At the PBE level, Ba2ScNbO6 (P4/mmm, tetragonal) (P4/mmm-ordered, unlike-pair fraction 33%) (remark: doubtful: it includes the strain energy of another functional's geometry) shows an energy per atom referenced to the Fm-3m atomic arrangement of 50.64 meV/atom.
According to PBE, K2NaScF6 (P4/mmm) (P4/mmm order with 33% unlike pairs) has an energy per atom referenced to the Fm-3m atomic arrangement of 92.35 meV/atom.
According to PBEsol, Sr2HfTiO6 (P4/mmm) (P4/mmm order with 33% unlike pairs) (remark: doubtful: it includes the strain energy of another functional's geometry) has an energy per atom referenced to the Fm-3m atomic arrangement of 16.36 meV/atom.
At the HSEsol level, ordered Ca3Sn0.5Ge0.5O (P4/mmm, tetragonal) (P4/mmm-ordered, unlike-pair fraction 33%) (remark: doubtful: it includes the strain energy of another functional's geometry) shows an energy per atom referenced to the Fm-3m atomic arrangement of -3.700 meV/atom.
At the PBE level, BaSrHf2O6 (P4/mmm) (P4/mmm order with 67% unlike pairs) shows an energy per atom referenced to the Fm-3m atomic arrangement of -1.617 meV/atom.
According to PBEsol, ordered Ba0.5Sr0.5TiO3 (P4/mmm, tetragonal) (P4/mmm-ordered, unlike-pair fraction 67%) has an energy per atom referenced to the Fm-3m atomic arrangement of -3.161 meV/atom.
At the PBEsol level, LiSr2ReO6 (P4/mmm, tetragonal) (P4/mmm-ordered, unlike-pair fraction 67%) shows an energy per atom referenced to the Fm-3m atomic arrangement of 197.4 meV/atom.
At the PET-OMat-S (machine-learned potential) level, BaPbSn2O6 (P4/mmm, tetragonal) (P4/mmm-ordered, unlike-pair fraction 67%) shows an energy per atom referenced to the Fm-3m atomic arrangement of 1.429 meV/atom.
According to PBE, Ni2MnIn (P42/mmc, tetragonal) (remark: doubtful) has an energy per atom referenced to the Fm-3m atomic arrangement of 40.24 meV/atom.
According to SevenNet-l3i5 (machine-learned potential), LiPdGa2 (P4/mmm) (P4/mmm order with 33% unlike pairs) has an energy per atom referenced to the Fm-3m atomic arrangement of 36.74 meV/atom.
According to PBEsol, Sr2TiSnO6 (P4/mmm) (P4/mmm order with 33% unlike pairs) has an energy per atom referenced to the Fm-3m atomic arrangement of 11.67 meV/atom.
According to PBEsol, Ni2AuSn (P4/mmm, tetragonal) (remark: doubtful: it includes the strain energy of another functional's geometry) has an energy per atom referenced to the Fm-3m atomic arrangement of 17.64 meV/atom.
According to WC, SrPbTi2O6 (P4/mmm) (P4/mmm order with 33% unlike pairs) (remark: doubtful: it includes the strain energy of another functional's geometry) has an energy per atom referenced to the Fm-3m atomic arrangement of 0.108 meV/atom.
According to LDA, BaPbNb2O6 (P4/mmm) (P4/mmm order with 33% unlike pairs) (remark: doubtful: it includes the strain energy of another functional's geometry) has an energy per atom referenced to the Fm-3m atomic arrangement of 4.086 meV/atom.
At the LAK level, Pb2TiSnO6 (P4/mmm, tetragonal) (P4/mmm-ordered, unlike-pair fraction 33%) (remark: doubtful: it includes the strain energy of another functional's geometry) shows an energy per atom referenced to the Fm-3m atomic arrangement of 7.583 meV/atom.
At the r2SCAN+rVV10 level, Cs2NaSbCl6 (P4/mmm, tetragonal) (P4/mmm-ordered, unlike-pair fraction 67%) (remark: doubtful: it includes the strain energy of another functional's geometry) shows an energy per atom referenced to the Fm-3m atomic arrangement of 33.98 meV/atom.
At the HSE06 level, Cs2AgYF6 (P4/mmm) (P4/mmm order with 67% unlike pairs) (remark: doubtful: it includes the strain energy of another functional's geometry) shows an energy per atom referenced to the Fm-3m atomic arrangement of 35.71 meV/atom.
According to PET-MAD-S 1.6 (machine-learned potential), LiAg2Al (P4/mmm, tetragonal) (P4/mmm-ordered, unlike-pair fraction 33%) has an energy per atom referenced to the Fm-3m atomic arrangement of 65.93 meV/atom.
According to PET-OMat-S (machine-learned potential), ordered SrZr0.5Ti0.5O3 (P4/mmm, tetragonal) (P4/mmm-ordered, unlike-pair fraction 33%) has an energy per atom referenced to the Fm-3m atomic arrangement of 17.18 meV/atom.
At the r2SCANh level, Ca2TiSiO6 (P4/mmm, tetragonal) (P4/mmm-ordered, unlike-pair fraction 33%) (remark: doubtful: it includes the strain energy of another functional's geometry) shows an energy per atom referenced to the Fm-3m atomic arrangement of 63.66 meV/atom.
According to rSCAN, Cs2LiLaCl6 (P4/mmm, tetragonal) (P4/mmm-ordered, unlike-pair fraction 33%) (remark: doubtful: it includes the strain energy of another functional's geometry) has an energy per atom referenced to the Fm-3m atomic arrangement of 78.42 meV/atom.
According to PBE, ordered Ba0.5Ca0.5TiO3 (P4/mmm, tetragonal) (P4/mmm-ordered, unlike-pair fraction 67%) (remark: doubtful: it includes the strain energy of another functional's geometry) has an energy per atom referenced to the Fm-3m atomic arrangement of -6.618 meV/atom.
At the optB86b-vdW level, Ti6AgAu (P4/mmm) (P4/mmm order with 67% unlike pairs) (remark: doubtful: it includes the strain energy of another functional's geometry) shows an energy per atom referenced to the Fm-3m atomic arrangement of 0.647 meV/atom.
According to r2SCAN, Cs2ScAgCl6 (P4/mmm, tetragonal) (P4/mmm-ordered, unlike-pair fraction 67%) (remark: doubtful: it includes the strain energy of another functional's geometry) has an energy per atom referenced to the Fm-3m atomic arrangement of 20.63 meV/atom.